First-principles data

| Crystal | Space group | System | Method | Remark | Result |
|---|---|---|---|---|---|
| gallium(II) sulfide | R$\bar{3}$m, rhombohedral | $\mathrm{Ir_{S}}$ center, 1 of 14 replaced | PET-OMat-S (machine-learned potential) | doubtful: it includes the strain energy of another functional's geometry | substitution energy 3.5 eV |
| NbTaTi$_{2}$C$_{4}$ | P4mm, tetragonal | (110) surface, t$_{film}$ = 6.6 Å | PBEsol | - | work function 3.8 eV |
| Y$_{4}$Ge$_{2}$N | I4/mmm, tetragonal | (001) surface, t$_{film}$ = 15.1 Å | HSE06 | doubtful: it includes the strain energy of another functional's geometry | surface energy 0.8 J/m2 |
| Mg3Cu8In | Cm | Mn substituting for Cu (site 1 of 4), 1 in 24 | r2SCAN | doubtful | net spin moment of the cell 3.451 μB |
| Ga$_{2}$Au$_{2}$Y | P4/nmm, tetragonal | (100) surface, t$_{film}$ = 10.6 Å | HSE06 | - | calculated band gap 0.0 eV |
| YSi$_{3}$ | I4/mmm, tetragonal | - | PBEsol+U | - | density of states within about 0.4 eV of the Fermi level 0.369 states/eV per atom |
| Mn$_{4}$MoV | F$\bar{4}$3m, cubic | $\mathrm{Co_{Mn}}$ center, 1 of 16 replaced | PBEsol | - | density of states within about 0.4 eV of the Fermi level 1.382 states/eV per atom |
| U2N2S | P-3m1 | neutral N interstitial, 30-atom cell | PBEsol | - | density of states within about 0.4 eV of the Fermi level 1.590 states/eV per atom; spin polarisation near the Fermi level 50.87 %; net spin moment of the cell 16.8 μB; largest spin moment on one atom 1.153 μB |